Calculated properties

freestanding (001)-oriented monoclinic HfO2 (P21/c) thin film with a thickness of 6 cation layers, ε_xx = ε_yy = +3%, clean slab by one-shot HSE06 on r2SCAN+rVV10 orbitals and geometries (remark: not checked against measurements) → surface energy (mean of both faces, relative to the equally strained crystal) 1.6 J m-2, excess energy over the strain-free bulk monoclinic polymorph (P21/c) 538.2 meV per cation, energy of the bulk counterpart under the same strain above the strain-free bulk P21/c phase 82.3 meV per cation